Crystal; Symmetry; System; Method; Result
intermetallic Pt2Ag3; I4/mmm, #139; (1 0 1) surface plane, film 8.3 angstroms in thickness; r²SCAN; "mean distance to the closest neighbouring atom 2.718 Å; z_max − z_min of the slab's atomic positions 7.235 Å; separation of the closest pair of atoms 2.571 Å"
Y2CF2; P-3m1; (11-20) surface, 7.3 Å film; HSE06; "mean distance to the closest neighbouring atom 2.267 Å; z_max − z_min of the slab's atomic positions 5.562 Å; separation of the closest pair of atoms 2.207 Å"
FePd2O6 (iron palladium oxide); P-31m, #162; nanosheet, N = 3 layers; r2SCAN+rVV10; "mean distance to the closest neighbouring atom 1.962 Å; z_max − z_min of the atomic positions 10.24 Å; average layer-to-layer distance 4.160 Å"
RuSb (ruthenium antimonide); Pnma, #62; (0 1 0) surface plane, film 3.8 angstroms in thickness; PBEsol; "mean distance to the closest neighbouring atom 2.575 Å; z_max − z_min of the slab's atomic positions 2.720 Å; separation of the closest pair of atoms 2.575 Å"